First-principles data

compound; space group; system; theory; remark; result
dissociation of adsorbed AlH(CH3)Cl into AlH(CH3)* and Cl* on Al-terminated RuAl(100); -; -; harmonic transition-state theory on optB88-vdW//rev-vdW-DF2; the same calculation in rev-vdW-DF2 missed its lab check on barriers; "log10(k_f/s⁻¹) at 200 °C 6.8; log10(k_f/s⁻¹) at 300 °C 7.9; log10(k_f/s⁻¹) at 400 °C 8.6; log10 of the reverse rate constant in s⁻¹ at 300 °C, per site at unit coverages 11.7; log10 of the reaction probability per gas-surface collision at 300 °C 0.0"
Cu; Fm-3m; Al-C pair (Al on Cu's site and interstitial C), 108-site supercell, 4.04 Å apart, sharing 1 host neighbour, C beside 6 Cu; RPBE on rescaled r2SCAN geometries; "not checked against measurements; may not be converged with the k-mesh"; binding energy E_b (positive values indicate an attractive interaction) 0.021 eV
dissociative electron capture by gaseous MoHF5 to give MoF5 + H⁻; -; -; PBE0-D3(BJ)//ωB97X-D3(BJ); not checked against measurements; 0 K thermochemical limit for the reaction 0.49 eV
a-In–Ga–Zn–O with cation ratio In:Ga:Zn = 4:1:1; -; "O atom (bonded to 1 In, 2 Ga and 1 Zn; 3.05 Å from the defect) at an O vacancy holding one H (charge -1; as H on metal; the missing O was bonded to 2 In and 1 Ga; nearest metals In at 1.7 Å, In at 1.8 Å, In at 2.1 Å, In at 3.0 Å and In at 3.6 Å)"; HSE06 on r2SCAN geometries; "such values missed their lab check; a learned potential made the glass; it may ionize in a larger cell; metals trap two of the electrons, and in HSE06 such forms are almost never as stable as charge +1"; nuclear quadrupole coupling constant C_Q of ¹⁷O 4.81 MHz
the gas-phase ion-pair formation e⁻ + RhF2(OH) → RhF2⁺ + OH⁻ + e⁻; -; -; CCSD(T)//ωB97X-D3(BJ); not checked against measurements; 0 K thermochemical limit for the reaction 11.09 eV
a-In–Ga–Zn–O with cation ratio In:Ga:Zn = 3:1:2; -; In atom (bonded to 6 O at 2.09 to 2.22 Å), undefected host, quenched structure no. 2; HSE06 on r2SCAN geometries; "such values missed their lab check, which had only other elements; a learned potential made the glass"; indium-115 quadrupolar coupling C_Q -152 MHz
a parallel bilayer of ZrSe2 on GaSe sliding from AbbA BcA to AbbA CaB stacking; -; sites lettered from the bottom, anions in capitals, strained to a common lattice; rev-vdW-DF2; "not checked against measurements; sensitive to the choice of valence shells"; "interlayer binding energy (in AbbA BcA stacking) 17.98 meV/Å²; sliding barrier (out of AbbA BcA stacking) 22.88 meV per unit cell; sliding barrier per area (out of AbbA BcA stacking) 1.853 meV/Å²; sliding barrier (out of AbbA CaB stacking) 6.80 meV per unit cell; peak interlayer shear stress (out of AbbA BcA stacking) 363 MPa"
layer of adsorbed SiF on Si-terminated HfSi(210) (lattice parameters b < c < a); -; in-plane cell area 1.07 nm²; rev-vdW-DF2; -; "work function at a coverage of 11.2 per nm² 6.59 eV; average Bader charge per adsorbate at a coverage of 11.2 nm⁻² -0.23 e; work function at a coverage of 12.2 per nm² 6.59 eV; average Bader charge per adsorbate at a coverage of 12.2 nm⁻² -0.21 e; work function at a coverage of 13.1 per nm² 6.66 eV; average Bader charge per adsorbate at a coverage of 13.1 nm⁻² -0.20 e"
amorphous In-Ga oxide (In:Ga = 1:1); -; metal atom (of those within 4 Å) whose 1s level changes most at interstitial H (charge +1); r²SCAN; "such values missed their lab check, which had only other elements; a learned potential made the glass; some sites include a lasting rearrangement of the glass"; "mean abs(C_Q) of ¹¹⁵In over 10 sites where the atom is In 258 MHz; minimum magnitude of the ¹¹⁵In quadrupolar coupling constant C_Q over 10 In sites 154 MHz; largest ¹¹⁵In NMR quadrupolar coupling magnitude C_Q among 10 sites where the atom in question is indium 342 MHz; variability (1 SD) in the magnitude of the ¹¹⁵In QCC (C_Q) across 10 In-occupied sites 59 MHz"
amorphous Al2O3 with 7.2×10¹⁴ OH/cm²; -; "reaction [C4H9O3P]H* + Hf(NMe2)4 → [C4H9O3P]Hf(NMe2)3* + HNMe2 (Hf(NMe2)4 = tetrakis(dimethylamido)hafnium) at a full inhibitor layer of butylphosphonic acid (bound by BuPO3H2 + OH* → PC4H10O3* + H2O; 5.4 per nm²), less one molecule per cell,, cell footprint 1.11 nm², gas pressure set to 10 Pa"; transition-state theory on optB88-vdW//r2SCAN+rVV10; "not checked against measurements; an upper limit; one patch of a glass that a learned potential made; the reference layer relaxed to a lower form; the slab has a lower form; with estimated vibrations"; "log10 of the net rate per site in s⁻¹ at 150 °C, ignoring competing reactions 4.1; log10 of the net rate per site in s⁻¹ at 250 °C, ignoring competing reactions 4.1; log10 of the net rate per site in s⁻¹ at 350 °C, ignoring competing reactions 4.0"
Si44N62H26 model of a-SiN:H with 20% hydrogen content; -; one NO molecule; PBE0-D3(BJ) on r2SCAN+rVV10 geometries; "not checked against measurements; the glass is a bond-switching model; the search can miss sites where the gas takes an electron or reacts; for the intact gas, which may also react with the glass; in some cells the gas is partly an ion, which semilocal DFT favours, or the gas reacts beyond the saddle, or some of the gas's spin passes to the glass"; overall permeation barrier along the optimal minimum-energy path (MEP) through the glass, referenced to the isolated gas species (5-cell median) 1.98 eV
low-density a-InGaZnO4 model with ρ = 4.75 g·cm⁻³; -; "In atom (with a share of the trapped electrons; neighbours O at 2.14, 2.18, 2.29 and 2.54 Å; nearest metal In at 2.86 Å; 1.94 Å from the defect) at an O vacancy (charge 0; the missing O was bonded to 3 In; nearest metals In at 1.9 Å, In at 2.1 Å, In at 2.4 Å, Ga at 3.3 Å and Ga at 3.6 Å)"; r²SCAN; "such values missed their lab check, which had only other elements; a learned potential made the glass"; "indium-115 quadrupolar coupling C_Q -392 MHz; asymmetry parameter η of the electric field gradient tensor 0.63"
a-Al2O3 on a-InGaZn4O7; -; "O atom (bonded to 2 Al at 1.83 to 2.03 Å and 2 Zn at 1.96 to 2.00 Å; bonded to the added Al; 0.6 Å into the amorphous InGaZn4O7 from the interface) at Al on Zn's site with added H (charge +2; 2.2 Å into the amorphous InGaZn4O7 from the interface) in a stack"; HSE06 ΔSCF; "atoms' shifts narrowly missed their lab check; one small model of the interface; includes a wider rearrangement of the stack"; ΔBE(O 1s) vs. the interior mean of defect-free amorphous InGaZn4O7 1.33 eV
the aqueous oxidation of the Ge-H bond of GeH2(SiH3)-H (a cluster model of SiGe) by peracetic acid; -; 3 further explicit waters, etchant at 1 mol/L, one-step oxidation; PBE0-D3(BJ)/SMD//B3LYP-D4; this method missed its lab check; "G_rel of the reactant complex (RC) at 25 °C, with the infinitely separated reactants set to zero 23.2 kJ mol⁻¹; G(TS) − G(separated reactants) at 25 °C for forming Ge-O and H-O while breaking Ge-H and O-O 105.1 kJ mol⁻¹; Gibbs energy ΔG of the post-reactive complex relative to the reactants at infinite separation (25 °C) -335.5 kJ mol⁻¹"
MoOBr3 bound to the (001) face of β-Mo2N terminated by both molybdenum and nitrogen; -; -; r2SCAN+rVV10//rev-vdW-DF2; the same calculation in rev-vdW-DF2 missed its lab check; "adsorption energy E_ads (negative = bound) -6.10 eV; ΔE_f [Mo(s), HBr(g), H2O(g), H2(g) reference] -6.87 eV"
α-gallium(III) oxide; R-3c; magnesium at the gallium position, [defect] = 1×10²⁰ cm⁻³, q = -1, ignoring scattering from mobile carriers; PBEsol (partly with r2SCAN force constants) + T-matrix and Boltzmann transport; "the same calculation in r2SCAN missed its lab check on dopants that give free carriers; the defect's scattering is probably a little low"; "mode-averaged phonon-defect scattering rate at 1.5 THz with only the interatomic force constants (IFCs) perturbed 0.059 ns⁻¹; mode-averaged phonon-defect scattering rate at 2 THz with only the interatomic force constants (IFCs) perturbed 0.24 ns⁻¹; mode-averaged phonon-defect scattering rate at 3 THz with only the interatomic force constants (IFCs) perturbed 1.8 ns⁻¹; mode-averaged phonon-defect scattering rate at 4 THz with only the interatomic force constants (IFCs) perturbed 9.9 ns⁻¹; mode-averaged phonon-defect scattering rate at 6 THz with only the interatomic force constants (IFCs) perturbed 9.9 ns⁻¹; mode-averaged phonon-defect scattering rate at 8 THz with only the interatomic force constants (IFCs) perturbed 37 ns⁻¹"
a single Ru adatom on one layer of pseudomorphic Pd on Mo(110); -; -; transition-state theory on PBEsol with r2SCAN+rVV10's prefactor; "not checked against measurements; the added element's arrangement is assumed"; "single-path hopping rate in the most favorable direction at 25 °C 350 s⁻¹; single-path hopping rate in the most favorable direction at 100 °C 35000 s⁻¹; single-path hopping rate in the most favorable direction at 250 °C 6.5e+06 s⁻¹; single-path hopping rate in the most favorable direction at 400 °C 1.2e+08 s⁻¹"
one In atom on a substrate-free 1T-TiS2 single layer with an isolated S vacancy in the upper atomic plane of S; -; -; rev-vdW-DF2 on r2SCAN+rVV10 geometries; the same calculation in r2SCAN+rVV10 missed its lab check; "E_ads at the most favorable site, referenced to the isolated atom, positive for binding 2.82 eV; penetration transition-state energy vs. free atom 0.01 eV; relative energy of the deepest site (zero: adatom on pristine sheet) 0.08 eV; transition-state energy for passing through the sheet, relative to an adatom on the pristine sheet 2.91 eV"
the gas-phase dissociative ionization e⁻ + Mo(C2H4)(CO)4 → Mo(CO)4 + C2H4⁺ + 2 e⁻; -; -; B2GP-PLYP-D3(BJ)//ωB97X-D3(BJ); not checked against measurements; 0 K thermochemical limit for the reaction 11.67 eV
polar orthorhombic (Pca21) HfO2 with Sb on 18.8% of the cation sites and compensating vacancies on 4.69% of the O sites; -; stress-free, one quasi-random Hf26Sb6O61 cell, single domain, axis 1 the long one and 3 along the polarization as counted from fluorite; HSE; not checked against measurements; "piezoelectric tensor element e33 -0.91 C/m²; piezoelectric tensor element e31 -2.03 C/m²; piezoelectric tensor element e32 -1.15 C/m²; piezoelectric tensor element e15 -0.55 C/m²; piezoelectric tensor element e24 0.26 C/m²"
wurtzite-type GaN containing Ti at 12.5% of cation sites and charge-balancing cation vacancies at 4.17% of cation sites; -; stress-free, one Ga40Ti6N48 SQS, most favourable unconstrained ferroelectric reversal path identified in a cell of 48 f.u.; r²SCAN; not checked against measurements; polarisation switching barrier 102.0 meV per formula unit
α-quartz SiO2; P3221; B on Si's site, net spin 1 μB at charge 0 and 0 μB at charge -1; DD-r2SCAN; "one vibration describes it poorly; the carrier changes its orbital on the way; from an extrapolated curve; such barriers missed their lab check, and real ones can be far lower"; ΔE_b for hole capture, q = -1 (classical, from potential energy curves along the configuration coordinate) 1.22 eV
reaction RuF3Cl(g) + e⁻ → RuF3⁻(g) + Cl(g); -; -; PBE0-D3(BJ)//ωB97X-D3(BJ); "not checked against measurements; a ground state's spin is unsure"; 0 K thermochemical limit for the reaction -0.30 eV
Rh(acac)(CO)* → Rh(CO)* + acac* on Rh(211); -; acac: acetylacetonate; harmonic transition-state theory on rev-vdW-DF2; this method missed its lab check on barriers; "log10(k_f/s⁻¹) at 200 °C 8.1; log10(k_f/s⁻¹) at 300 °C 8.8; log10(k_f/s⁻¹) at 400 °C 9.3; log10 of the reverse rate constant in s⁻¹ at 300 °C, per site at unit coverages 8.1"
gas-phase dissociative electron attachment e⁻ + HfCl2(OEt) → HfCl2⁻ + OEt; -; -; CCSD(T)//ωB97X-D3(BJ); "not checked against measurements; a structure keeps a stray imaginary mode"; 0 K thermochemical limit for the reaction 3.94 eV
gaseous AlCl(NH2)⁻; -; singlet, anion of: amidochloroaluminium; ωB97X-D3(BJ); -; "Al partial atomic charge (Hirshfeld) -0.20 e; Cl partial atomic charge (Hirshfeld) -0.45 e; Hirshfeld group charge q(NH2) of the amido ligand -0.35 e"
Sc at the (10-11)[1-210] symmetric tilt grain boundary in hcp Ru; -; one solute atom per 0.66 nm²; RPBE; only its sign in r2SCAN was checked against measurements; Rice-Wang embrittlement energy per solute atom, signed negative for embrittlers and positive for cohesion enhancers, solute not redistributed after cleavage -0.80 eV
zinc-blende SiGe; F-43m; interstitial H next to interstitial O, an ordered alloy, charge 0, spin 1/2, about Cs symmetry, nucleus: Si with 4 Ge at 2.40 Å, 5.98 Å from the atom with the most spin; r2SCAN on HSE06 geometries; "this charge is never the stable one; the isotropic part lacks core polarization"; "A_iso(²⁹Si) -27.5 MHz; anisotropic ²⁹Si hyperfine constant b (A∥ = a + 2b) -2.79 MHz"
gas-phase dissociation ZnMe(CH2tBu) → ZnMe + CH2tBu; -; -; PBE0-D3(BJ)//ωB97X-D3(BJ); not checked against measurements; bond dissociation energy D_0 2.88 eV
NiSi; Pnma; Pd migration by the vacancy mechanism, on Si's site, paired with a vacancy of Si, axes b < a < c; RPBE on r2SCAN geometries; "the same calculation in r2SCAN missed its lab check; may not be converged with the cell's size; an upper bound"; diffusion activation energy at constant vacancy concentration 1.23 eV
12.5 cat.% Si-doped tetragonal HfO2 (P42/nmc), dopants filling adjacent cation planes in turn normal to the polar-phase c axis; -; supercell of Hf28Si4O64, σ_ij = 0 for all components; GGA-PBEsol; "not checked against measurements; the tetragonal cell is distorted, and is tetragonal only on average"; average ion-clamped dielectric constant ε_∞ 4.94
a-In–Ga–Zn–O with cation ratio In:Ga:Zn = 2:1:3; -; "O atom (bonded to 2 In and 2 Zn; 3.01 Å from the defect) at an O vacancy holding one H (charge -1; as H on metal; the missing O was bonded to 2 In and 2 Zn; nearest metals Zn at 1.9 Å, In at 1.9 Å, Zn at 2.3 Å, In at 2.6 Å and Zn at 3.7 Å)"; HSE06 on r2SCAN geometries; "such values missed their lab check; a learned potential made the glass; it may ionize in a larger cell; metals trap two of the electrons, and in HSE06 such forms are almost never as stable as charge +1; the sign means little, as η is near 1"; nuclear quadrupole coupling constant C_Q of ¹⁷O -2.48 MHz